Calculated properties

According to HSE06, C12H9ClN2O4 [P-1] has a calculated smallest direct band-gap energy E_g,dir of 3.52 eV and a calculated E_g (with SOC) of 3.45 eV. At the r2SCAN level, yttrium manganese boride (YMnB₄) [Pbam, No. 55] shows a shear modulus of 193 GPa, a Young's modulus of 434 GPa, a Poisson's ratio (μ) of 0.12, a ρ_calc of 5.33 g cm⁻³, a bulk modulus B of 189 GPa and a universal elastic anisotropy index of 0.14. At the r2SCAN level, Ca2Mg3Au2 [C2/m] shows a single-crystal elastic constant C11 of 68.4 GPa, a single-crystal elastic constant C12 of 41.0 GPa, a single-crystal elastic constant C13 of 27.4 GPa, a single-crystal elastic constant C22 of 78.4 GPa, a single-crystal elastic constant C23 of 43.1 GPa and a single-crystal elastic constant C33 of 79.5 GPa. At the r2SCAN+rVV10 shifted to the HSE06 gap level, Cs2RbAg3Bi2 [R-3m] shows a long-wavelength index of refraction of 2.87, a high-frequency relative permittivity of 8.24, a refractive index at 589 nm of 4.38, a Δn (long-wavelength limit) of 0.161, a birefringence at 589 nm of 0.881 and a direct absorption onset at α = 1 μm⁻¹ of 2.04 eV. At the r2SCAN level, yttrium magnesium silicide (YMg₂Si₂) [I4/mmm, No. 139] shows an average partial charge on yttrium by Bader partitioning of 1.60 e, an average partial charge on magnesium by Bader partitioning of 1.52 e and an average partial charge on silicon by Bader partitioning of -2.31 e. At the r2SCAN level, intermetallic CeRhPb [P-62m, No. 189] shows a 5d-projected electron count per Ce site in the occupied bands of 2.2, a Ce 5d-band center vs. E_F (occupied states) of -2.17 eV, a 4f-projected electron count per Ce site in the occupied bands of 1.1, a Ce 4f-band center vs. E_F (occupied states) of -0.34 eV, a 4d-projected electron count per Rh site in the occupied bands of 8.4 and a Rh 4d-band center vs. E_F (occupied states) of -2.16 eV. According to HSE06, C20H18Cl4N8Pd2 [P-1] has a calculated smallest direct band-gap energy E_g,dir of 3.96 eV and a calculated E_g (with SOC) of 3.86 eV. According to r2SCAN+U, NaUIBr₄ [C2/m, No. 12] has an average volume per atom of 42.6 Å³/atom. At the r2SCAN shifted to the HSE06 gap level, rubidium hafnium molybdenum nitride (Rb₂HfMoN₄) [I-4, No. 82] shows a direct absorption onset at α = 1 μm⁻¹ of 3.04 eV, a calculated absorption onset energy minus bandgap of 0.12 eV, a direct absorption onset at α = 10 μm⁻¹ of 3.30 eV, an α at 589 nm (direct transitions only) of 0.00 per μm and an ideal solar cell efficiency η (thickness L = 0.5 μm, direct absorption) of 3.9 %. According to r2SCAN, intermetallic Sc₄AgAl₃ [Pmmm, No. 47] has an imaginary part of the dielectric constant due to interband transitions at 3 eV of 11 and an imaginary part of the dielectric constant due to interband transitions at 5 eV of 6.6. At the r2SCAN level, intermetallic Ca₅MgIn₆ [Immm, No. 71] shows a heat of formation of -0.52 eV per atom. According to r2SCAN, intermetallic Fe₂Rh₃ [C2/m, No. 12] has a N(E_F) of 0.96 per eV per atom. According to r2SCAN, sodium thallium oxide (Na₃TlO₂) [Pnma, No. 62] has an electron effective mass m_n* (density of states) of 1.2 mₑ, a N_c at room temperature of 3.4e+19 cm⁻³, a ΔE to next CB of 0.18 eV, a hole effective mass of 2.9 mₑ, a hole density-of-states effective mass of 5.9 mₑ and a VB effective density of states at room temperature of 3.6e+20 cm⁻³. At the r2SCAN level, intermetallic Ni₂Zn₂Al [Imma, No. 74] shows a bulk modulus B_0 of 109 GPa. According to r2SCAN, MgPdAuGa [F-43m] has a single-crystal elastic constant C11 of 137 GPa, a single-crystal elastic constant C12 of 115 GPa and a single-crystal elastic constant C44 of 55.4 GPa. According to r2SCAN, intermetallic Y₃Sn₂ [P4/mbm, No. 127] has a total spin mag. moment incl. SO coupling of 0.40 μB per formula unit. According to r2SCAN, NaLiPtF6 [P-31c] has an effective mass of holes in the a–b plane of 11 mₑ and a hole effective mass along the c axis of 8.8 mₑ. According to r2SCAN, intermetallic Au₄Al₃Sn [Pmm2, No. 25] has an unscreened Drude ħω_p of 6.83 eV, a minimum unscreened plasma energy over polarizations of 5.19 eV, a lowest plasmon energy of 11.53 eV, a −ε′/ε″ (633 nm) of 0.71, a solar absorptance of an opaque sample of 24 % and a T_lum (film thickness 10 nm) of 18 %. According to r2SCAN+rVV10, Y₄Sb₃Se [Cmmm, No. 65] has a d_NN(Y–Se) of 3.01 Å and a d_NN(Y–Sb) of 3.04 Å. At the r2SCAN+U level, rubidium barium cerium bromide (RbBa₂CeBr₈) [P2/m, No. 10] shows a d_NN(Ce–Br) of 2.91 Å, a d_NN(Ba–Br) of 3.15 Å and a d_NN(Rb–Br) of 3.30 Å. According to r2SCAN+rVV10, lanthanum tin bismuth telluride (La₈SnBi₄Te₃) [R-3m, No. 166] has a bulk modulus B_0 of 55 GPa. At the HSE06 level, Ag2HgGeSe2S2 [Fmm2] shows a calculated smallest direct band-gap energy E_g,dir of 0.82 eV, a calculated E_g (with SOC) of 0.79 eV and a calculated smallest direct gap including spin–orbit coupling (SOC) of 0.79 eV. At the HSE06 level, In2GeI8 [C2/m] shows a calculated band gap of 2.28 eV. According to r2SCAN, Y8Si3PS4 [R-3m] has an unscreened Drude ħω_p of 2.91 eV, a minimum unscreened plasma energy over polarizations of 2.82 eV, a lowest plasmon energy of 16.50 eV, a solar absorptance of an opaque sample of 63 %, a T_lum (film thickness 10 nm) of 44 % and a bandwidth of hyperbolic dispersion of 0.00 eV.